Task: estimate the r²SCAN result for substitutional zinc on the nickel site (Zn_Ni) in AlNiGe in F4̄3m (1 in 8).
Answer: energy of substitution 1.44 eV

Q: What does GGA-PBEsol give for substitutional iodine on the sulfur site (I_S) (site 1 of 6) in Zn₄S₃Se in Cm (1 in 12)?
A: The energy of substitution is 2.29 eV.

Q: What does SG4 give for substitutional boron on the zinc site in wurtzite-stannite Cu2ZnSiSe4 (sublattice concentration 1/4) (remark: doubtful: it includes the strain energy of another functional's geometry)?
A: The energy of substitution is 2.84 eV.

Q: What does PET-OMat-S (machine-learned potential) give for substitutional selenium on the bromine site (Se_Br) (site 3 of 4) in Sc₇CBr₁₂ in R3 (1 in 24)?
A: The energy of substitution is 0.62 eV.

Task: estimate the MS-B86bl result for substitutional germanium on the antimony site (Ge_Sb) (next to 1 Al and 3 In) in Al₅InP₄Sb₂ in P3m1 (1 in 6) (remark: doubtful: it includes the strain energy of another functional's geometry).
Answer: energy of substitution -0.27 eV

Q: What does r²SCAN give for substitutional aluminum on the germanium site (Al_Ge) (site 2 of 2) in La₅Ge₂Te in Fmmm (1 in 8)?
A: The energy of substitution is 1.34 eV.

Q: What does MACE-MPA-0 (machine-learned potential) give for substitutional lead on the indium site (Pb_In) in hexagonal yttrium indium oxide in P6₃cm (1 in 6)?
A: The energy of substitution is 2.14 eV.

Q: What does N12 give for substitutional silver on the cadmium site (Ag_Cd) (site 1 of 3) in ZnCd₃Mg₂S₆ in P3m1 (1 in 12) (remark: doubtful: it includes the strain energy of another functional's geometry)?
A: The energy of substitution is 2.07 eV.

Q: What does LDA give for substitutional calcium on the titanium site (Ca_Ti) in 1T-titanium disulfide in P3̄m1 (1 in 9) (remark: doubtful: it includes the strain energy of another functional's geometry)?
A: The energy of substitution is 1.73 eV.

Q: What does HSE06 give for substitutional indium on the aluminum site (In_Al) in K₂H₂AlOF₅ in Cmcm (1 in 4)?
A: The energy of substitution is 4.65 eV.

Q: What does HSE06 give for Mg substituting for Te (4-fold site) in Ga2Te5 in I4/m (1 in 40)?
A: The energy of substitution is -1.53 eV.

Task: estimate the optB88-vdW result for Ag substituting for Os in Os2B3 in P63/mmc (1 in 16) (remark: doubtful: it includes the strain energy of another functional's geometry).
Answer: energy of substitution 3.68 eV

Q: What does r2SCAN+rVV10 give for Fe substituting for Cu in Hf3Cu2Zn3 in P-62m (1 in 6)?
A: The energy of substitution is -0.07 eV.

Task: estimate the PET-OMat-S (machine-learned potential) result for substitutional cadmium on the palladium site (Cd_Pd) (site 2 of 3) in Ba₂Pd₄SbBi₃ in C222 (1 in 12).
Answer: energy of substitution 0.46 eV

Task: estimate the GGA-PBEsol result for substitutional yttrium on the palladium site (Y_Pd) in In₃Pd₂ in P3̄m1 (1 in 18).
Answer: energy of substitution 1.84 eV

Q: What does PET-OMat-S (machine-learned potential) give for substitutional iodine on the selenium site (I_Se) in PtHfS₂Se₂ in P3̄m1 (1 in 8) (remark: doubtful: it includes the strain energy of another functional's geometry)?
A: The energy of substitution is 0.70 eV.

Q: What does GGA-PBEsol give for substitutional gallium on the iridium site (Ga_Ir) in A15 IrNb₃ (1 in 8)?
A: The energy of substitution is 0.74 eV.

Q: What does HSE06 give for substitutional sulfur on the oxygen site (S_O) (site 2 of 3) in TeO₂ (tellurium dioxide) in Ima2 (1 in 32) (remark: doubtful: it includes the strain energy of another functional's geometry)?
A: The energy of substitution is 2.45 eV.

Task: estimate the r2SCAN+D3(BJ) result for substitutional tin on the aluminum site (Sn_Al) in H₆AlO₄I in C2/c (1 in 4).
Answer: energy of substitution 6.10 eV

Q: What does r²SCAN give for substitutional iron on the copper site (Fe_Cu) in chalcopyrite copper aluminum disulfide (1 in 8)?
A: The energy of substitution is 0.86 eV.

Task: estimate the r2SCAN+SOC result for substitutional tantalum on the hafnium site (Ta_Hf) in V₄ZrHf in F4̄3m (1 in 4).
Answer: energy of substitution -0.38 eV

Q: What does GGA-PBEsol give for substitutional bismuth on the silicon site (Bi_Si) in PdHfSi in Pnma (1 in 8)?
A: The energy of substitution is 2.61 eV.

Q: What does SevenNet-0 (machine-learned potential) give for substitutional rhenium on the zinc site (Re_Zn) (site 2 of 4) in 8H-zinc sulphide (1 in 24)?
A: The energy of substitution is 3.50 eV.

Q: What does r2SCAN+rVV10+SOC give for substitutional mercury on the copper site (Hg_Cu) in K₄Cu₂SbBi in Amm2 (1 in 8) (remark: doubtful: it includes the strain energy of another functional's geometry)?
A: The energy of substitution is -0.09 eV.